Calculated properties

r²SCAN gives GdNi4P2 (space group P4_2/mnm, no. 136) a density of states at the Fermi level of 0.73 per eV per atom.
r²SCAN+rVV10 predicts that Ca4GeBr5 (space group C2/m, no. 12) has a density of states at the Fermi level of 0.26 per eV per atom.
r²SCAN predicts that LaCu3Zn2 (space group P6/mmm, no. 191) has a density of states at the Fermi level of 0.52 per eV per atom.
r²SCAN predicts that Ca2Ir3AlSi4 (space group P-4m2) has a density of states at the Fermi level of 0.49 per eV per atom.